crystal, system, functional, remark, result
amorphous InGaZnO4 (cooled at 3 K/ps), "H atom (neighbours Ga at 1.53 Å (which has 3 O); nearest O at 2.53 and 2.57 Å) at an O vacancy holding one H (charge -1; as H on metal; the missing O was bonded to 1 In and 2 Ga; nearest metals Ga at 1.6 Å, In at 1.6 Å, Ga at 2.2 Å, In at 3.1 Å and Ga at 3.6 Å)", LAK on r2SCAN geometries, "such values missed their lab check, which had only other elements; a learned potential made the glass; metals trap two of the electrons, and in HSE06 such forms are almost never as stable as charge +1", ²H quadrupolar coupling constant (C_Q) 0.093 MHz; quadrupole asymmetry parameter η 0.02
"TiO2:Al,Ta (rutile, 1 Al_Ti + 1 Ta_Ti in 8 f.u.)", "most stable candidate in the search, -2% biaxially strained (001) layer with monoclinic Cm symmetry", GGA-PBEsol, not checked against measurements, "ΔE_strain relative to the unstrained structure 28.6 meV per formula unit; avg. in-plane stress (tensile +, compressive −) -7.6 GPa"
gaseous SnF3I, name: trifluoroiodotin, ωB97X-D3(BJ), -, energy of zero-point vibrations 0.185 eV; harmonic wavenumber of the lowest-frequency vibration 102 cm^-1; highest harmonic vibrational frequency 669 cm^-1
the gas-phase ligand exchange Pt(MeCp)(CH3)3 + SiH2Cl2 → PtH(MeCp)(CH3)2 + SiHCl2CH3, -, ωB97M-V//ωB97X-D3(BJ), -, "κ_Eckart (highest TS, 100 °C) 1; κ_Eckart (highest TS, 200 °C) 1; κ_Eckart (highest TS, 300 °C) 1; κ_Eckart (highest TS, 400 °C) 1"